First-principles data

crystal; symmetry; case; method; remark; result
underdense amorphous InGaZnO4 of density 5.53 g/cm³; -; "Zn atom (bonded to 4 O; 2.70 Å from the defect) at an O vacancy holding one H (charge +1; as H on metal; the missing O was bonded to 1 In, 2 Ga and 1 Zn; nearest metals Ga at 1.7 Å, In at 2.5 Å, Ga at 2.6 Å, Zn at 2.7 Å and Ga at 3.4 Å)"; r2SCAN; "such values missed their lab check; a learned potential made the glass"; "quadrupole coupling C_Q of ⁶⁷Zn -35.1 MHz; field-gradient asymmetry η 0.22"
amorphous Al2O3 surface with an OH density of 7.2 nm⁻²; -; reaction OH* + FC6H4NH2 → C6H5FN* + H2O, in-plane cell area 1.11 nm²; r2SCAN+rVV10; "one patch of a glass that a learned potential made; the slab has a lower form"; "Bader charge of the reacting Al atom at the transition state 2.58 e; Bader charge of the reacting O atom at the transition state -1.30 e; Bader charge of the reacting N atom at the transition state -1.41 e; Bader charge of the reacting H atom at the transition state 0.57 e"
excess Ba atom in non-crystalline Al2O3; -; charge state q = +2, lowest-energy site per supercell, averaged over supercells; r2SCAN; a learned potential made the glass; "Bader charge of Ba 1.59 e; net spin moment 0 μB"
solid Ta(C5H15N2Si)2(C7H7)(NtBu) (C5H15N2Si has SMILES CN(C)[N-][Si](C)(C)C, C7H7 has SMILES [CH2-]c1ccccc1); -; molecular crystal, space group P21/c, Z = 4 in the primitive cell; PBE0-D4//rev-vdW-DF2; the same calculation in rev-vdW-DF2 missed its lab check on differences between like compounds; "static sublimation energy (no vibrations) 126.2 kJ/mol; sublimation enthalpy at 298 K (estimated as the static energy minus 2RT) 121.2 kJ/mol; D4 dispersion part of the static sublimation energy 142.1 kJ/mol"
gas-phase DI channel e⁻ + GeH(NH2) → 2e⁻ + Ge(NH2)⁺ + H; -; -; r2SCAN-D4//ωB97X-D3(BJ); not checked against measurements; thermochemical threshold energy at 0 K 9.83 eV
SiI2N(C(CH3)(NCH3))(CH3) on CoSi(100) with mixed Co–Si termination; -; -; r2SCAN+rVV10//rev-vdW-DF2; "the same calculation in rev-vdW-DF2 missed its lab check; the slab's lower magnetic state isn't used"; formation energy (against CH4(g), NH3(g), SiH4(g), HI(g) and H2(g)) -0.20 eV
gas-phase dissociative electron attachment e⁻ + Hf(MeCp)Me(OMe) → HfMe(OMe)⁻ + MeCp; -; -; PBE0-D3(BJ)//ωB97X-D3(BJ); not checked against measurements; thermochemical threshold energy at 0 K 4.07 eV
4H-carborundum; -; defect pair of a C vacancy and Ti incorporated on the Si sublattice, hk configuration, C(h) and Si(k) sites, total magnetic moment 0 μ_B for q = 0 and 1 μ_B for q = -1; HISS + one-dimensional multiphonon theory with HSE06 coupling; "the spin is unsure; a lower electronic state was found; from an extrapolated curve; such values missed their lab check badly, and real capture can be far faster"; direct multiphonon capture cross-section at 300 K (electron capture at charge 0) 7.5e-21 cm²
bare Al(111) slab; -; "Mo atom (in Cl2MoO; bonded to O and 2 Cl, and to 3 Al of the surface) of the adsorbed product of the step MoO2Cl2 → MoOCl2* + O*, adsorbed at a surface density of 0.91 × 10¹⁴ per cm²"; r2SCAN ΔSCF on r2SCAN+rVV10 geometries; "not checked against measurements; the product may have lower forms; about the mean of a spin-split line; less sure for a transition metal in a compound"; "core-level Mo 3d5/2 binding-energy shift (relative to Mo bonded to 2 O and 2 Cl in gaseous MoO2Cl2, after adding the adsorbate-free surface's work function) -7.17 eV; initial-state part of the Mo 3d5/2 shift (relative to Mo bonded to 2 O and 2 Cl in gaseous MoO2Cl2, after adding the adsorbate-free surface's work function) -3.10 eV; final-state (screening) part of the Mo 3d5/2 shift (relative to Mo bonded to 2 O and 2 Cl in gaseous MoO2Cl2, after adding the adsorbate-free surface's work function) -4.07 eV"
tetragonal Ru2Al3; I4/mmm; O at an interstitial site; r2SCAN + defect scattering theory; not checked against measurements; "residual resistivity in the dilute limit (averaged over directions) 24.0 μΩ cm per at.%; residual resistivity in the dilute limit (along a) 12.3 μΩ cm per at.%; residual resistivity in the dilute limit (along c) 47.6 μΩ cm per at.%"
gas-phase dissociative ionization e⁻ + HfCl(OMe)2 → HfCl(OMe) + OCH3⁺ (rearranged) + 2 e⁻; -; -; B2GP-PLYP-D3(BJ)//ωB97X-D3(BJ); "not checked against measurements; the spin-orbit correction may lower a closed shell slightly too much"; thermochemical threshold energy at 0 K 12.27 eV
gaseous TaOF; -; name: fluorooxotantalum; ωB97M-V//ωB97X-D3(BJ); spin-contaminated; "change in the cation's energy on relaxing from the neutral's geometry -0.12 eV; change in the anion's energy on relaxing from the neutral's geometry -0.16 eV"
β-trisilicon tetranitride; -; H at an interstitial site, charge 0, spin 1/2, about C3h symmetry, nucleus: Si with 4 N at 1.73 to 1.74 Å, 2.68 Å from the atom with the most spin, mean of 3 alike; r2SCAN on HSE06 geometries; this charge is never the stable one; net spin on the atom (in its Voronoi cell) -0.001 electrons
the reaction Ti(CH3CH(CH3)O)4(g) + Si2Cl6(g) + H2(g) → TiSi2(s) + 4 CH3C(CH3)O(g) + 6 HCl(g); -; -; ωB97M-V with measured sublimation enthalpies and rev-vdW-DF2's formation energy of the solid; this method missed its lab check; reaction enthalpy at 298 K 8.70 eV
c-boron monoarsenide; -; Zn incorporated on the B sublattice, N_defect = 1e20 cm^-3, charge state -1, free-carrier scattering omitted; r2SCAN + T-matrix and Boltzmann transport; this method missed its lab check on dopants that give free carriers; "lattice thermal conductivity at 300 K (with only the defect's mass change) 264 W/(m K); lattice thermal conductivity at 300 K (with only the defect's force-constant change) 211 W/(m K)"
NH-terminated TiN(111) (1 ML of NH on the sites of the next N layer); -; "Si atom (in C3H9Si; bonded to 3 C, and to N of the surface) of the adsorbed product of the step N-H* + SiMe3(NMe2) → N-SiMe3* + HNMe2, adsorbed at a surface density of 1.08 × 10¹⁴ per cm²"; RPBE ΔSCF on r2SCAN+rVV10 geometries; "not checked against measurements; an idealized termination; the product may have lower forms; the hole is probably overscreened in this small cell"; core-level Si 2p3/2 binding-energy shift (relative to Si bonded to N and 3 C in gaseous SiMe3(NMe2), after adding the adsorbate-free surface's work function) -2.52 eV